First-principles data

According to DFT (r2SCAN), Pb3BeN2O (space group #123) has a DOS within ~0.2 eV of EF of 0.220 states/eV per atom.